Calculated properties

Task: estimate the r²SCANh result for rock-salt BaO (Fm-3m).
Answer: average volume per atom 21.2 Å³ per atom